Computed values

MgCd2HgS4 in Pm, Ag substituting for Mg, 1 in 4 / hybrid DFT (HSE06) (remark: doubtful: it includes the strain energy of another functional's geometry) / substitutional energy: 4.22 eV
monoclinic AgTl2CrCl6 in C2/m, (010) surface, d_slab = 6.9 Å / HISS / net spin moment: 0.30 Bohr magnetons per atom
LiCr2IO6 in R3 / DFT-PBEsol / theoretical density: 5.233 g/cc / average nearest-neighbor distance ⟨dNN⟩: 1.983 Å / a: 5.263 Å / c: 13.25 Å / average distance from Cr to its 6 nearest neighbors: 1.976 Å
tetragonal ordered Zr0.8Ti0.2N in I4/m, (110) surface, d_slab = 5.0 Å / DFT-PBEsol / near-Fermi-level density of states (DOS, window half-width ≈ 0.2 eV): 0.464 states/eV per atom
Tl2CrF6 in P-3m1 / DFT-PBEsol / calculated band gap: 0.00 eV
orthorhombic platinum disulfide in Pbca, freestanding sheet, N = 3 layers / vdW-DF-cx / ionisation energy: 5.43 eV
orthorhombic TiMo6 in Fmmm, (001) surface, d_slab = 15.4 Å / DFT-PBEsol / surface energy per unit area: 3.16 J m-2
PtTe in P42/mmc, (101) surface, 13.6 Å film / r2SCAN+SOC (remark: doubtful: it includes the strain energy of another functional's geometry) / surface energy per unit area: 0.57 J m-2
Zn2GeTe4 in I-42m / DFT (r2SCAN) / a: 6.120 Å / c: 11.59 Å
monoclinic Cs2K2OsO4 in C2/m, (010) surface, d_slab = 6.4 Å / DFT (r2SCAN) / EA: 0.85 eV
rhombohedral Al4Hf2NbC6 in R-3m, Pb_Al center (4-fold site), 1 of 16 replaced / DFT-PBEsol / near-Fermi-level density of states (DOS, window half-width ≈ 0.4 eV): 0.155 states/eV per atom
orthorhombic Cd3Zn2Se2Te3 in Imm2, (010) surface, d_slab = 8.7 Å / r2SCAN+rVV10 / EA: 3.82 eV